First-principles data

When the gas-phase dissociative ionization e⁻ + nPrOH → nPr⁺ (rearranged) + OH + 2 e⁻ (parent molecule: 1-propanol) is calculated with CCSD(T)//ωB97X-D3(BJ), the thermochemical threshold Eth(0 K) is 11.25 eV. We ran r²SCAN-D4//ωB97X-D3(BJ) on dissociative electron ionisation of an isolated OsO2F2 molecule giving neutral OsOF2, O⁺ and 2 outgoing electrons (remark: not checked against measurements) and found that its thermochemical threshold Eth(0 K) is 18.87 eV. When the gas-phase dissociative ionization e⁻ + Fe(chd)(CO)2 → Fe(chd)(CO)⁺ + CO + 2 e⁻ (chd: 1,3-cyclohexadiene) is calculated with r²SCAN-D4//ωB97X-D3(BJ) (remark: not checked against measurements; a ground state's spin is unsure), the thermochemical threshold Eth(0 K) is 8.29 eV. We ran ωB97M-V//ωB97X-D3(BJ) on the gas-phase dissociative electron attachment e⁻ + WOCl4(OMe2) → WOCl3(OMe2) + Cl⁻ (remark: not checked against measurements) and found that its thermochemical threshold Eth(0 K) is -1.13 eV. When gas-phase negative ion formation via e⁻ + MoOClI → MoClI + O⁻ is calculated with CCSD(T)//ωB97X-D3(BJ) (remark: not checked against measurements; some of this molecule's thresholds have a large triples correction), the thermochemical threshold Eth(0 K) is 5.37 eV. We ran ωB97M-V//ωB97X-D3(BJ) on the gas-phase dissociative ionization e⁻ + CuCp(PF3) → Cu(PF3)⁺ + Cp + 2 e⁻ (remark: not checked against measurements) and found that its thermochemical threshold Eth(0 K) is 10.20 eV. When the reaction Mo(C2H4)(CO)(g) + e⁻ → Mo(C2H4)⁻(g) + CO(g) is calculated with CCSD(T)//ωB97X-D3(BJ) (remark: not checked against measurements; a ground state's spin is unsure), the thermochemical threshold Eth(0 K) is 0.50 eV. When the gas-phase ion-pair formation e⁻ + Ru(allyl)(CO)2 → Ru(CO)2⁺ + allyl⁻ + e⁻ is calculated with ωB97M-V//ωB97X-D3(BJ) (remark: not checked against measurements), the thermochemical threshold Eth(0 K) is 9.95 eV. When the gas-phase dissociative ionization e⁻ + TeH(SiMe3) → TeH⁺ + SiMe3 + 2 e⁻ is calculated with CCSD(T)//ωB97X-D3(BJ) (remark: not checked against measurements), the thermochemical threshold Eth(0 K) is 11.88 eV. We ran r²SCAN-D4//ωB97X-D3(BJ) on the PF3⁻ + CuCl fragmentation channel in DEA to gaseous CuCl(PF3) (remark: not checked against measurements) and found that its thermochemical threshold Eth(0 K) is 2.15 eV. We ran r²SCAN-D4//ωB97X-D3(BJ) on the gas-phase dissociative ionization e⁻ + In(MeCp)Me → In(MeCp) + CH3⁺ + 2 e⁻ (remark: not checked against measurements) and found that its thermochemical threshold Eth(0 K) is 10.37 eV. When dissociative electron ionisation of an isolated OsO4 molecule giving neutral OsO3, O⁺ and 2 outgoing electrons is calculated with B2GP-PLYP-D3(BJ)//ωB97X-D3(BJ) (remark: not checked against measurements), the thermochemical threshold Eth(0 K) is 18.46 eV.